Simulation summary

* C10H4Br4N2 (Cc): r²SCAN+D3(BJ)-ATM electron effective mass 3.51 electron masses
* dolomite-type CdMgC2O6: HISS electron effective mass 0.96 electron masses
* orthorhombic rubidium thallium iodide (RbTl3I4) (Cmmm): GGA-PBEsol (remark: doubtful) electron effective mass 0.31 electron masses
* monoclinic mercury thallium aluminum chloride (Hg2TlAlCl4) (Cm): GGA-PBEsol (remark: doubtful: the k-points may have missed a band edge, or a crossing of bands) electron effective mass 0.70 electron masses
* monoclinic MgHfSi2O7 (C2): mBJ electron effective mass 1.55 electron masses
* Pb2SnTiO6 (R3m): GGA-PBEsol electron effective mass 0.85 electron masses
* monoclinic C4Br2F6Te (C2/c), at 3 GPa: rev-vdW-DF2 electron effective mass 3.28 electron masses
* fcc Ar (Fm-3m): HSE06+D3 electron effective mass 0.60 electron masses; vs observed: electron mass = 0.5 m_e (solid, from Wannier series of Xe impurity, impurity exciton spectra)
* triclinic C10H10Cl2CdN6O2 (P-1), (001) biaxial strain, ε = +1.2%: r²SCAN+D3(BJ) (remark: doubtful) electron effective mass 4.13 electron masses
* Ca3GeO5 (P-43m), on the lattice of Sr3GeO5: r²SCAN electron effective mass 0.40 electron masses
* rhombohedral magnesium beryllium manganese telluride (MgBeMn2Te4) (R3m): r²SCAN (remark: not the ground state) electron effective mass 2.48 electron masses
* orthorhombic AlGaS2Se (Cmc21), (010) biaxial strain, ε = -1.6%: r²SCAN+D3(BJ) electron effective mass 0.49 electron masses